Calculated properties

| Crystal | Symmetry | Case | Functional | Remark | Result |
|---|---|---|---|---|---|
| amorphous InGaZnO_x (In/Ga/Zn molar ratio 3/1/1) | - | O atom (bonded to 3 In; 3.43 Å from the defect) at interstitial H (charge -1; as a hydroxyl; nearest metals Zn at 2.3 Å, In at 2.5 Å, Zn at 2.5 Å, In at 2.7 Å and In at 3.0 Å) | HSE06 on r2SCAN geometries | such values missed their lab check; a learned potential made the glass; metals trap two of the electrons, and in HSE06 such forms are almost never as stable as charge +1 | ¹⁷O C_Q 4.14 MHz |
| WC | P-6m2 | In migration by the vacancy mechanism, on W's site, paired with a vacancy of W, rich limits set by the pure elements or spontaneous vacancies, ignoring other compounds | r2SCAN meta-GGA | this method missed its lab check; diffusion in real samples may be far faster | diffusion activation energy at the equilibrium vacancy concentration under W-rich conditions 9.79 eV; diffusion activation energy at the equilibrium vacancy concentration under C-rich conditions 9.32 eV |
| In2O3(111) (bixbyite), fluorinated with 10.1 F atoms per nm² | - | etch step *InF3 + *O + HF(g) + HF(g) → *InF3-F + *O-H + HF(g) (HF splitting its H-F bond over InF3 and O, with a second HF as the proton's relay), at a site with one In that starts bonded to O at 2.09, O at 2.17, O at 2.29, F at 2.11, F at 2.16 and F at 2.24 Å, 1.78 nm² cell | HSE06-D3(BJ)//r2SCAN+rVV10 | one edge is a state of the slab's back; the surface has many forms, and lower ones may exist | calculated thin-slab energy gap before the reaction step, taking surface states into account 2.50 eV; slab HOMO energy vs. vacuum before the reaction step -8.45 eV; energy of the lowest unoccupied state of the initial slab, referenced to vacuum -5.96 eV |
| alpha-cristobalite SiO2 (101) surface carrying 4.9 × 10¹⁴ single silanols/cm² | - | band of the O-H stretch of OH bonded to Hf and Si (one mode per cell) at the reacting site before the step Hf-O-H* + TiCl4 → Hf-O-TiCl3* + HCl (earlier: HfCl4 binds at O-H and loses Cl as HCl, then H2O replaces the grafted group's Cl with OH, releasing HCl (three times)), 1.6 nm² cell | r2SCAN+rVV10 | - | average length of the stretching bonds 0.969 Å; Cartesian spring constant between the bonded atoms along the internuclear axis 46.2 eV/Å² |
| vacuum-separated HfO2 (-111) slab containing 6 cation layers and constructed from the monoclinic structure (space group P21/c) | - | with 2 H2O taken up on each face, doped with 2 N for O and 1 O vacancy per 44 Å² cell, dopants in the second cation layer | r2SCAN+rVV10 | not checked against measurements | mean cation coordination number of N 4; avg. bond length (N) 2.120 Å; average atoms-in-molecules (AIM) charge on nitrogen -1.69 e; shortest distance from O vacancy to N 2.25 Å; minimum N–N separation 3.69 Å; average change in the vectors between bonded atoms far from any dopant 0.00 Å |
| Si₂=S• centre in place of the Si₂=N• dangling bond near the interface of Si3N4 on Si(001) | - | 0.4 Å into the amorphous Si3N4 from interface 1 | HSE06 hybrid DFT | one site in one model; its depth differs with its charge; this method missed its lab check | isotropic 29Si hyperfine splitting constant of the atom bearing the most spin density, in the +1 charge state -929.8 MHz |
| amorphous GaZnO_x (Ga/Zn = 2/1) | - | Ga atom (neighbours O at 1.83, 1.87 and 1.89 Å; nearest metal Zn at 2.75 Å; 1.82 Å from the defect) with the most spin in its sphere at an O vacancy (charge +1; the missing O was bonded to 2 Ga and 1 Zn; nearest metals Ga at 1.8 Å, Zn at 1.9 Å, Ga at 2.2 Å, Ga at 2.7 Å and Zn at 3.3 Å) | HSE06 on r2SCAN geometries | a learned potential made the glass; this form is never the stable one in HSE06 | s-orbital spin population in the atom's PAW sphere 0.118 electrons; p contribution to the atom's net spin in its projector augmented-wave (PAW) sphere 0.120 electrons; d-orbital spin population in the atom's PAW sphere 0.012 electrons |
| V_O + N near the interface of a-SiO2 on a-InGaZnO4 | - | 5.6 Å into the amorphous SiO2 from interface 1 | r2SCAN meta-GGA | one site in one model; the same calculation in HSE06 missed its lab check | defect level (+2/0) above EV of a-InGaZnO4 0.38 eV |
| amorphous InGaO_x (In/Ga = 1/5) | - | Ga atom (neighbours O at 1.84, 1.85 and 1.97 Å; nearest metal In at 2.99 Å; 2.13 Å from the defect) with the most spin in its sphere at an O vacancy with one H 3.1 Å away (charge 0; as a hydroxyl; the missing O was bonded to 1 In and 2 Ga; the metals nearest to the vacant site are Ga at 1.5 Å, Ga at 1.5 Å, Ga at 3.0 Å, In at 3.0 Å and In at 3.4 Å) | HSE06 on r2SCAN geometries | not checked against measurements; a learned potential made the glass; this method's Ga and In couplings were 30 to 70% too small in two measured radicals; the isotropic part lacks core polarization; this form is never the stable one in HSE06 | isotropic hyperfine coupling a_iso of gallium-69 3902 MHz; principal hyperfine parameter Aii(⁶⁹Ga), smallest by absolute value 3811 MHz; ⁶⁹Ga hyperfine tensor eigenvalue of second-largest magnitude 3812 MHz; principal ⁶⁹Ga hyperfine coupling constant of largest magnitude 4082 MHz |
| amorphous InZnO_x (In/Zn = 1/3) | - | O atom (bonded to 4 Zn; 1.87 Å from the defect) at an O vacancy (charge +2; the missing O was bonded to 4 Zn; nearest metals Zn at 1.5 Å, Zn at 1.9 Å, Zn at 2.8 Å, Zn at 2.9 Å and Zn at 3.0 Å) | r2SCAN meta-GGA | not checked against measurements; a learned potential made the glass; includes a lasting rearrangement of the glass; without the cell's charged background, about 0.2 eV higher per unit of positive charge; with the core hole its sign may differ | initial-state O 1s core-level shift (CLS) from the mean O binding energy in the defect-free film 0.33 eV; O 1s binding energy shift in the initial-state approximation, relative to the same atom without the defect 0.44 eV |
| CuInP2S6-type monolayer of CuScP2Se6 | - | in a form that is antipolar, with alternate rows of cells reversed, on the polar form's lattice | r2SCAN meta-GGA | not checked against measurements | relative energy (polar phase taken as zero) -71.4 meV per 10-atom cell |
| gas-phase dissociation SnMe3(GeH3) → SnMe2(GeH3) + CH3 | - | - | CCSD(T)//ωB97X-D3(BJ) | not checked against measurements | 0 K bond dissociation energy 2.93 eV |
| clean platinum (111) surface | - | reaction MoOCl4 → MoOCl3* + Cl* (dissociative adsorption), 1.07 nm² cell | RPBE//r2SCAN+rVV10 | r2SCAN+rVV10 missed its lab check on barriers; a barrierless path may exist; a higher saddle may lie on the way; its electronic state is in doubt; the path was followed in a higher electronic state; the saddle covers only a later part of the step; the saddle covers only part of the step | reverse activation barrier Ea(rev) 0.17 eV |
| pristine tungsten (110) substrate | - | Si atom (bonded to N and 3 C) of intact adsorbed trimethyl(pyrrolidino)silane, coverage 0.88 per nm² | r2SCAN on r2SCAN+rVV10 geometries | the hole is probably overscreened in this small cell | final-state Bader charge of Si, including the core-hole charge 2.04 e; core-hole-induced increase in the adsorbate's Bader electron count (overestimates CT) 0.40 |
| Al3Ni2 | P-3m1 | point defect Sb_Ni, rich limits set by the pure elements or spontaneous vacancies, ignoring other compounds | PBEsol on r2SCAN geometries | not checked against measurements; may not be converged with the cell's size | heat of solution of bulk antimony at the Ni-rich limit 3.40 eV; heat of solution of bulk antimony at the Al-rich limit 1.85 eV |
| HNMe2 adsorbed on fluorinated α-Al2O3(0001), with 5.1 terminal F and 5.1 bridging F per nm² | - | coverage 0.73 per nm², intact | r2SCAN+rVV10 | a bond of the surface opens | shortest bond from adsorbate N to surface Al 1.98 Å; smallest H-acceptor separation among adsorbate-donated N-H···F hydrogen bonds 1.96 Å; largest adsorption-induced change in C-N bond length 0.041 Å; largest adsorption-induced change in C-H bond length -0.013 Å |
| gas-phase ion-pair formation e⁻ + Ti(NMe2)(OH)3 → Ti(OH)3⁻ + NMe2⁺ (rearranged) + e⁻ | - | - | B2GP-PLYP-D3(BJ)//ωB97X-D3(BJ) | not checked against measurements | thermochemical reaction threshold ΔE(0 K) 8.69 eV |
| rutile TiO2 supercell (16 formula units) with 2 Ga and 1 Mo substituting for Ti atoms | - | lowest arrangement found, stress-free, space group Cm | DD-PBE0 on r2SCAN+rVV10 geometries | not checked against measurements | calculated VBM–CBM gap 2.80 eV |
| amorphous-phase InGaZnO4 | - | reaction In-O + HF → In-F + H-O of one molecule with one In-O bond, at one 2.26 Å bond picked as typical, with the attacked In bonded to 6 O, and the leaving O to 2 Zn and 2 In at angles of 90°, 99° and 132° to the bond | r2SCAN+rVV10 | a learned potential made the glass; other bonds change too; the molecule falls apart with no barrier | ΔE_ZPE for the reaction (starting from the free gas and the empty glass) 0.13 eV |
| clean InAs(001) with the β2(2×4) reconstruction | - | reaction H2S(g) → SH* + H* (dissociative adsorption) at the two atoms of one dimer (bare As and bare As), the dimer is a top one, 2.96 nm² cell | r2SCAN+rVV10 | the saddle may be that of another motion | zero-point-energy correction to Ea (intermediate as reference) 0.00 eV; ZPE correction to the transition state energy, referenced to the separated reactants 0.04 eV |
| H transfer to the surface (SiH2I2* → SiHI2* + H*) on the Si-terminated NbSi2(10-12) slab with a preadsorbed F layer of 16.3 atoms nm⁻² | - | 1.53 nm² cell | harmonic transition-state theory on r2SCAN+rVV10//rev-vdW-DF2 | the same calculation in rev-vdW-DF2 missed its lab check on clean surfaces' barriers; the layer has a lower arrangement that the search missed; the surface itself rearranges; the layer rearranges into a higher form than its reference, and a lower one may exist; may include a further rebuilding of the surface; only an estimate, as no saddle converged | log10 of the probability of reaction per impinging gas molecule at 300 °C, provided the layer does not block it -19.9 |
| bare RuO2(110) | - | ordered monolayer of the carboxylic acid C13H26O2 (R-COOH → RCOO* + H*, R = dodecyl, H* on a surface anion), 5.1 molecules per nm², 2 per cell | rev-vdW-DF2 | not checked against measurements; r2SCAN+rVV10's magnetism here may be an artefact | bare-substrate work function 5.69 eV |
| clean, 2×1-reconstructed (001) face of germanium | - | band of the Si-C stretch of CH3 bonded to Si (mixed with the wag of SiH2 bonded to C and Ge; one mode per cell) at the reacting site after the step SiH3CH3(g) → SiH2CH3* + H* (at the two atoms of one dimer (bare Ge and bare Ge)), 2.6 nm² cell | rev-vdW-DF2 | the product may have lower forms | average length of the stretching bonds 1.884 Å |
| metal-ferroelectric-metal stack of (111)-oriented Pca2_1 Hf0.5Zr0.5O2 and Ir(111) electrodes at zero bias | - | 6 cation planes thick, ordered alloy, fcc Ir strained to fit the film, abrupt single-domain model, polarization counted from cubic fluorite, with 1/2 O removed for each outermost cation at its top interface, polarized away from the top interface | PBEsol on r2SCAN+rVV10 geometries | not checked against measurements | n-type Schottky barrier shift at the top interface with respect to the stoichiometric case -0.14 eV |
| Ru-site Ta in amorphous Ru46W28N26 | - | mean over sites | r2SCAN meta-GGA | a learned potential made the glass | QTAIM charge of Ta 1.52 e; Ta Bader volume 12.4 Å^3; m_Ta 0 μB; minimum interatomic distance to Ta 2.02 Å |
| Ni | Fm-3m | kink in the B step (close-packed, with a triangular microfacet) on the (111) surface, unreconstructed, from the vicinal (9 11 5) surface with kinks 6.1 Å apart and terraces 7.1 Å wide, for the Ni atom with 6 neighbours within 2.94 Å | GGA-PBEsol | - | displacement Δz from the ideal bulk site along the outward normal of the vicinal surface -0.15 Å; average change from bulk in the lengths of bonds to neighboring atoms -2.8 %; centre of gravity of the occupied d states referenced to the Fermi energy -1.63 eV; local magnetic moment 0.77 μB |
| Si | - | Vac_Si–Bi_Si center, charge +1, spin 1, about Cs symmetry, nucleus: Si with 3 Si at 2.34 to 2.37 Å and 1 Bi at 2.77 Å, 4.52 Å from the atom with the most spin | PBEsol on HSE06 geometries | the ground state is unsure; not a gapped ground state in this method | N↑ − N↓ in the atom's Voronoi cell 0.034 electrons |
| ordered Mg0.5Zn0.5O | Pmc21 | point defect Ce_Mg, an ordered alloy | DD-RSH-CAM | - | distance between Ce and its nearest neighbor O in the +2 charge state 2.07 Å; magnitude of the Ce displacement from its lattice site for defect charge +2 0.11 Å; distance between Ce and its nearest neighbor O in the +1 charge state 2.22 Å; magnitude of the Ce displacement from its lattice site for defect charge +1 0.06 Å |
| C2H4O3 binding to [TiO(H2O)5]²⁺ in water (giving [Ti(C2H3O3)(OH)(H2O)4]²⁺ + H2O) | - | ligand, in any protonation state: glycolate | PBE0-D3(BJ)/SMD//B3LYP-D4 with 12 explicit outer waters | not checked against measurements, and ωB97M-V/SMD's mean absolute error on binding constants is 2.5 log units | log_10 K (25 °C) 2.0 |
| SiO2 on Si0.5Ge0.5(001) pseudomorphic to Si | - | O atom (bonded to 2 Si at 1.62 to 1.65 Å with an angle of 132°; 3.1 Å from the defect's centre; 1.5 Å into the amorphous SiO2 from the interface) at a Si dangling bond (backed by two Si and one Ge, a centre of the Pb family) (charge 0; spin moment 1 μB; 0.9 Å into the Si0.5Ge0.5 from the interface) in a stack | r2SCAN ΔSCF on HSE06 geometries | atoms' shifts narrowly missed their lab check; one small model of the interface; the alloy is an ordered stand-in; the mean of any spin-split line | O 1s CLS vs. the same atom with the defect absent -0.07 eV |
| 2×1-reconstructed Si0.5Ge0.5(100) surface, one F per dimer atom | - | etch step (*Ge)GeF3 + HF(g) → *GeH + GeF4(g) (HF breaking the last Ge-Ge back bond; once the site has reacted with 2 F2), 1.22 nm² cell | transition-state theory on RPBE//r2SCAN+rVV10 | r2SCAN+rVV10 missed its lab check on barriers; one random arrangement of the alloy | log10 of the rate per empty site in s⁻¹ for gas-phase reactant at 1 Torr crossing the barrier at 25 °C -30.2; log10 of the rate per empty site in s⁻¹ for gas-phase reactant at 1 Torr crossing the barrier at 250 °C -16.2; log10 of the rate per empty site in s⁻¹ for gas-phase reactant at 1 Torr crossing the barrier at 600 °C -8.7 |
| single Y atom on S-deficient freestanding monolayer 1T-SnS2, with a closest pair of S atoms removed from the top and bottom surfaces | - | - | RPBE on r2SCAN+rVV10 geometries | the same calculation in r2SCAN+rVV10 missed its lab check; a lower state that displaces an atom of the sheet isn't counted | binding energy at the most stable site, relative to the free atom (positive = bound) 5.46 eV; ΔE at the most stable site, relative to an adatom on the defect-free sheet -0.23 eV |